When a-In-Zn-O (In:Zn = 5:1) containing an H_i defect (model 6 (174 atoms/cell), Fermi level at E<sub>C</sub>, reservoir ½H<sub>2</sub>) is calculated with DFT-HSE06 (remark: a learned potential made the glass; not checked against measurements; includes a lasting rearrangement of the glass), the energy of formation at the most favourable site as a hydroxyl group with two neighbouring trapped electrons (charge -1) is 0.73 eV.
We ran PBEsol ΔSCF on r2SCAN+rVV10 geometries on a surface Ru atom (bonded to 9 Ru, and to 2 C of the adsorbate; 0.1 Å above the adsorbate-free surface's top heavy atom) beside the adsorbed product of the step Cu(acac)2 → Cu(acac)* + acac* on clean Ru(0001) surface (surface coverage 0.99 nm⁻²) (remark: its lab check passed, but had no case like this; the product may have lower forms) and found that its Ru 3d5/2 binding energy (referenced to the Fermi level, calibrated to one measured line) is 279.74 eV and its XPS chemical shift of Ru 3d5/2 from the substrate component is -0.25 eV.
We ran PBEsol ΔSCF on r2SCAN+rVV10 geometries on an O atom (in C2H8NOSi; bonded to H and Si; accepting an H bond from O, donating an H bond to O) of the adsorbed product of the step O-SiH(NMe2)2* + H2O → O-SiH(NMe2)(OH)* + HNMe2 (earlier: SiH(NMe2)3 binds at O-H and loses NMe2 as HNMe2) on amorphous SiO2 with 4.1 OH per nm² (coverage 0.69 per nm²) (remark: its lab check passed, but had no case like this; one small patch, and a learned potential made the glass; the surface is metastable, as it has a lower form; the product may have lower forms) and found that its O 1s binding energy (referenced to the vacuum level of the adsorbate-free surface, calibrated to one measured line) is 538.03 eV and its XPS chemical shift of O 1s from the substrate component is -0.13 eV.
When the tantalum interstitial in tetragonal PbTiO<sub>3</sub> is calculated with DFT-HSE06 (remark: a lower state may be missing; a less sure level; an unsure finite-size correction; the guest may have taken a host atom's site; this method missed its lab check on levels), the zero-phonon energy for hole capture at a centre of charge +4 is 1.84 eV, the reorganisation energy λ for hole capture by a centre of charge +4 is 0.92 eV, the mean energy of the phonons coupled to hole capture by a centre of charge +4 is 69 meV, the lower limit on the Huang–Rhys factor for hole capture by a center of charge +4 is 13.4, the classical hole capture barrier (q = +4) is 0.23 eV and the PL peak position for radiative hole capture by the +4 charge state is 0.92 eV.
When an O atom (bonded to 2 In and 1 Zn at 1.97 to 2.17 Å) in InGaZnO<sub>4</sub> (amorphous, quench rate = 3 K/ps) (quenched, defect-free, sample ID 1) is calculated with HSE06 on r2SCAN geometries (remark: such values missed their lab check; a learned potential made the glass), the ¹⁷O quadrupole coupling constant (C_Q) is 4.56 MHz.
We ran HISS on the indium vacancy in cubic In<sub>2</sub>O<sub>3</sub> (In site, CN = 6 (O), d<sub>avg</sub> = 2.18 Å, M = 1 μB (q = -2), 0 μB (q = -3), metastable at q = -2) (remark: one charge is never the lowest (negative U); such values missed their lab check) and found that its energy released on relaxing charge state -2 from the equilibrium geometry of charge state -3 to its own is 1.25 eV, its S<sub>HR</sub> in charge state -2, from the geometry of charge state -3 is 38, its energy of the effective phonon mode at charge -2, 1D configuration coordinate for the -2/-3 transition is 29 meV, its energy released on relaxing charge state -3 from the equilibrium geometry of charge state -2 to its own is 1.34 eV, its S<sub>HR</sub> in charge state -3, from the geometry of charge state -2 is 37 and its energy of the effective phonon mode at charge -3, 1D configuration coordinate for the -2/-3 transition is 33 meV.
When the gas-phase ion-pair formation e⁻ + B(CH2tBu)Cl2 → BCl2⁻ + CH2tBu⁺ (rearranged) + e⁻ is calculated with ωB97M-V//ωB97X-D3(BJ) (remark: not checked against measurements), the reaction threshold energy from thermochemistry at 0 K is 9.43 eV.
We ran scalar-relativistic CCSD(T) on a free pair of neutral mercury and lead atoms (lowest state found, referenced to the free atoms) (remark: not checked against measurements) and found that its V(r = 0.9 Å) is 661.6 eV, its V(r = 1 Å) is 418.6 eV and its V(r = 1.1 Å) is 270.9 eV.
We ran HSE06//r2SCAN+rVV10 on the removal of one surface atom as SiH2(g) on H-saturated Si(111) (one H bonded to each top Si atom) after 1.7 H per nm² has been adsorbed (cell area 1.15 nm²) (remark: not checked against measurements; a rebuilt layer, which a real surface needn't reach; an upper bound) and found that its E<sub>removal</sub> (easiest site found, any ligands from the surface) is 4.50 eV.
When the gas-phase reaction CH3CH(CH3)NCCH2 → CH3CHCH3 + CH2CN is calculated with r2SCAN-D4//PBE0-D3(BJ) (remark: not checked against measurements), the 298 K enthalpy of reaction is 200.3 kJ mol⁻¹.
We ran PBEsol ΔSCF on r2SCAN geometries on the hydrogen–phosphorus complex (H<sub>i</sub>–P<sub>Si</sub>) in zinc-blende Si<sub>0.5</sub>Ge<sub>0.5</sub> (an ordered alloy, charge 0, atom: P with 1 H at 1.49 Å and 4 Ge at 2.38 to 2.73 Å, part of the defect) (remark: such values missed their lab check, which had only other elements; one k-point can split like atoms by about 0.3 eV) and found that its P 2p XPS chemical shift vs. P on the Ge site (q = +1) is -0.52 eV.
When ligand loss from adsorbed Rh(cyclo[C(CHCH<sub>3</sub>)CHCHCHCH])(chd) to give Rh(chd)* and cyclo[C(CHCH<sub>3</sub>)CHCHCHCH]* on Rh(111) (chd: 1,3-cyclohexadiene) is calculated with r2SCAN+rVV10//rev-vdW-DF2 (remark: this method puts whole depositions too far uphill; the slab's lower magnetic state isn't used), the reaction energy with each species adsorbed separately is -0.34 eV.
When Rh2Sb (space group Pnma) (r2SCAN structure, axes b < a < c) is calculated with DFT-r2SCAN, the v<sub>F</sub> (Fermi-surface average) is 2.64 ×10⁵ m/s.
When the reaction SiCl* → Cl* + Si* on Si-terminated tetragonal MoSi2(112) precovered with 4.8 Si per nm² (A = 1.24 nm²) is calculated with harmonic transition-state theory on r2SCAN+rVV10//rev-vdW-DF2 (remark: the same calculation in rev-vdW-DF2 missed its lab check on clean surfaces' barriers; the barrier may be far too high, as the path may not begin at the reactant's lowest pose; the surface itself rearranges; a lower path, on which other bonds change too, may exist), the log10 of the forward rate constant in s⁻¹ at 200 °C is -0.3, the log10 of the forward rate constant in s⁻¹ at 300 °C is 2.0 and the log10 of the forward rate constant in s⁻¹ at 400 °C is 3.6.
We ran DFT-r2SCAN on an O atom (bonded to 2 Ga and 1 Zn; 3.16 Å from the defect) at an O vacancy (charge +2; the missing O was bonded to 2 Ga and 1 Zn; nearest metals Ga at 2.3 Å, Zn at 2.7 Å, Ga at 3.2 Å, Ga at 3.4 Å and Zn at 3.5 Å) in amorphous phase of In-Ga-Zn-O with 1:3:2 cation stoichiometry (remark: not checked against measurements; a learned potential made the glass; without the cell's charged background, about 0.2 eV higher per unit of positive charge; with the core hole its sign may differ) and found that its O 1s BE shift (initial state only) vs. mean O BE of the defect-free film is 0.34 eV and its initial-state contribution to the O 1s binding energy shift, referenced to the same atom with no defect present is 0.12 eV.
We ran transition-state theory on PBEsol with r2SCAN+rVV10's prefactor on a single copper adatom on copper (100) with platinum on a quarter of the top-layer lattice sites (remark: not checked against measurements; the added element's arrangement is assumed; the prefactor is assumed, and may be tenfold off) and found that its rate per path of the adatom exchange mechanism with a surface-layer atom at 25 °C is 3.4e-06 s⁻¹, its rate per path of the adatom exchange mechanism with a surface-layer atom at 100 °C is 0.014 s⁻¹, its rate per path of the adatom exchange mechanism with a surface-layer atom at 250 °C is 190 s⁻¹ and its rate per path of the adatom exchange mechanism with a surface-layer atom at 400 °C is 37000 s⁻¹.
When substitutional F on the O site in amorphous Ga-Zn-O (Ga:Zn = 1:5) (fluorine incorporated as fluoride, bridging two zinc atoms at 1.92 and 1.97 Å, defect charge +1) is calculated with DFT-r2SCAN (remark: a learned potential made the glass), the highest harmonic LVM wavenumber of the defect in a rigid host is 442 cm^-1 and the net Bader charge of that fluorine atom is -0.79 e.
When boron replacing hafnium in monoclinic HfO<sub>2</sub> (space group P2<sub>1</sub>/c) is calculated with DFT-HSE06 (remark: the host's gap may be too narrow; not checked against measurements), the transition level ε(3+/-) measured from the VBM is 0.91 eV and the transition level ε(3+/-) measured down from the CBM is 4.78 eV.
We ran DFT (LDA) on Li and P co-doped wurtzite AlN (8.33% and 8.33% of cation sites, respectively) (unstressed, disorder represented by a single Al<sub>40</sub>Li<sub>4</sub>P<sub>4</sub>N<sub>48</sub> quasirandom cell) and found that its c-axis longitudinal speed of sound under open-circuit conditions is 9.64 km s⁻¹.
We ran DFT-r2SCAN on a tin-vacancy complex (V<sub>Mo</sub>–Sn<sub>Mo</sub>) in Mo (in the energetically most favorable arrangement on its migration route) (remark: the same calculation in PBEsol missed its lab check) and found that its defect relaxation volume is -2.0 Å^3.
We ran r2SCAN-D4/SMD//B3LYP-D4 on Ge–O bond cleavage in Ge(OH)<sub>3</sub>-OGe(OH)<sub>3</sub> (a cluster model of GeO<sub>2</sub>) by HF<sub>2</sub>⁻ in aqueous solution (with 3 extra explicit water molecules and 1 M etchant, via an associative route) (remark: this method missed its lab check) and found that its Gibbs energy ΔG of the post-reactive complex relative to the reactants at infinite separation (25 °C) is -5.5 kJ mol⁻¹.
We ran HSE06 on r2SCAN geometries on a Zn atom (bonded to 4 O; to 5 O without the defect; 3.20 Å from the defect) at interstitial H (charge -1; as H on metal; nearest metals Ga at 1.6 Å, Ga at 1.9 Å, Ga at 2.6 Å, Zn at 2.7 Å and Zn at 3.2 Å) in a-Ga-Zn-O (cation ratio Ga:Zn = 2:1) (remark: such values missed their lab check; a learned potential made the glass; usually not the lowest form at this charge) and found that its ⁶⁷Zn NMR quadrupolar coupling parameter C_Q is -21.0 MHz.
When an unsupported Ø 0.8 nm nanowire with [110] axial orientation, made of cubic RhAl (space group Pm-3m) (16-atom Al<sub>8</sub>Rh<sub>8</sub> repeat unit) is calculated with PBEsol on rescaled r2SCAN geometries (remark: not checked against measurements), the energy per atom relative to the bulk crystal at 0 K is 1.105 eV atom⁻¹ and the effective surface energy γ<sub>eff</sub> at 0 K (excess energy per nominal area) is 2.69 J m⁻².
We ran DFT-HSE06 on O vacancy in the vicinity of the a-SiO<sub>2</sub>/a-Al<sub>2</sub>O<sub>3</sub> interface (a-Al<sub>2</sub>O<sub>3</sub> side, 5.2 Å from interface 1, site with 4 Al nearest neighbors) (remark: one site in one model; the glass itself may hold the carrier; not converged with the cell's size; this method missed its lab check) and found that its thermodynamic charge-state transition energy (0/-2) measured from the valence band top of amorphous Al<sub>2</sub>O<sub>3</sub> is 5.05 eV, its E<sub>CBM</sub>(a-Al<sub>2</sub>O<sub>3</sub>) − ε(0/-2) is 0.39 eV, its thermodynamic charge-state transition energy (0/-2) measured from the valence band top of amorphous SiO<sub>2</sub> is 5.56 eV and its E<sub>CBM</sub>(a-SiO<sub>2</sub>) − ε(0/-2) is 1.91 eV.